Simulation summary

With GGA-PBEsol, we obtain for AgNiAu2 (#216) an average electron speed at the Fermi level of 5.941 10⁵ m/s.